DFT results

HSE06 hybrid DFT predicts that a (100)-oriented Cd$_{5}$SSe$_{4}$ surface (I$\bar{4}$) (d$_{slab}$ = 14.3 Å) has an average distance from each atom to its closest neighbor of 2.545 Å, a slab thickness d between the centres of the outermost atoms of 14.23 Å and a shortest nearest-neighbor distance of 2.369 Å.
r2SCAN meta-GGA gives Cs$_{2}$MgSi (Cmcm) an E$_{f}$ of -0.01 eV/atom.